the reaction CH3OH* → CH2OH* + H* on Ru(0001) precovered with 1.3 (Cp) per nm² (1.59 nm² cell) was studied in r2SCAN+rVV10//rev-vdW-DF2 (remark: the same calculation in rev-vdW-DF2 missed its lab check on clean surfaces' barriers; any barrier to entering the layer is left out), where its energy of the activated complex relative to the reactant in the gas phase equals -0.15 eV.
MoO2I2* → MoOI2* + O* on Mo(110) precovered with 10.7 H/nm² (1.12 nm² cell) was studied in RPBE//rev-vdW-DF2, where its energy of the activated complex relative to the reactant in the gas phase equals -2.06 eV and its transition-state energy relative to that on the clean surface, both referenced to the gas phase equals 1.58 eV.
the reaction Rh(cod)(Cp)* → Rh(Cp)* + cod* on Rh(111) precovered with 1.3 (Cp) per nm² (1.57 nm² cell, cod: 1,5-cyclooctadiene) was studied in RPBE//rev-vdW-DF2 (remark: DFT didn't follow the whole path), where its energy of the activated complex relative to the reactant in the gas phase equals 2.66 eV.
Within rev-vdW-DF2, the reaction Ir(MeCp)(cod)* → Ir(cyclo[C(CH2)CHCHCHCH])(cod)* + H* on Ir(111) precovered with 3.7 NH per nm² (1.61 nm² cell, cod: 1,5-cyclooctadiene) (remark: this method missed its lab check on clean surfaces' barriers; the layer has a lower arrangement that the search missed; the search may have missed a lower arrangement of the layer; any barrier to entering the layer is left out) is found to have an energy of the activated complex relative to the reactant in the gas phase of 0.14 eV.